First-principles data

According to LDA, a (110)-oriented slab of TiTaMnIr intermetallic (slab thickness of about 9 Å) (remark: doubtful) has a magnetic moment per atom of 0.0 μB per atom. According to r²SCAN, the (110) facet of Mn2FeSn intermetallic in F-43m (film thickness 8.4 Å) has a magnetic moment per atom of 2.6 μB per atom. According to PBEsol+SOC, USb (uranium antimonide) in Fm-3m has a magnetic moment per atom of 1.1 μB per atom. According to PBEsol, the (101) facet of TiPd3Zn2 intermetallic in P4/mmm (film thickness 11.0 Å) has a magnetic moment per atom of 0.1 μB per atom. At the HSE06+D3(BJ) level, Nb2WVS8 (niobium tungsten vanadium sulfide) in Pmm2 (remark: doubtful) shows a magnetic moment per atom of 0.2 μB per atom. According to r²SCAN, the (100) surface of TiMnSb in Pnma (13.4 Å film) (remark: doubtful) has a magnetic moment per atom of 0.8 μB per atom. At the PBEsol level, the (0001) facet of Fe2Ga3 intermetallic in P-3m1 (film thickness 4.9 Å) shows a magnetic moment per atom of 0.7 μB per atom. According to PBEsol+SOC, CrSCl in Pmmn has a magnetic moment per atom of 1.0 μB per atom. At the HSE06 level, the (110) surface of MnRhCoSi in F-43m (6.1 Å film) shows a magnetic moment per atom of 1.4 μB per atom. At the HSEsol level, the (10-11) facet of Fe5Al2 intermetallic in R-3m (film thickness 10.2 Å) shows a magnetic moment per atom of 1.9 μB per atom. According to r²SCAN+D3(BJ), a sheet of Hf2VSnSe8 in P2/m (2 layers) (remark: not the ground state; doubtful) has a magnetic moment per atom of 0.1 μB per atom. At the r²SCAN level, the (110) facet of ScZrRuCo intermetallic in P4mm (film thickness 6.7 Å) shows a magnetic moment per atom of 0.2 μB per atom. At the r²SCAN level, MnAgAl2 intermetallic in P4/mmm shows a magnetic moment per atom of 0.7 μB per atom. According to r²SCAN, the (100) surface of KH2NiPO5 in Pmn21 (5.5 Å film) has a magnetic moment per atom of 0.2 μB per atom. At the HSE06 level, a double perovskite Ba2HoNbO6(110) slab (film thickness 5.9 Å) shows a magnetic moment per atom of 0.4 μB per atom. At the PBEsol level, Ru2RhCo3 intermetallic in P3m1 shows a magnetic moment per atom of 0.8 μB per atom.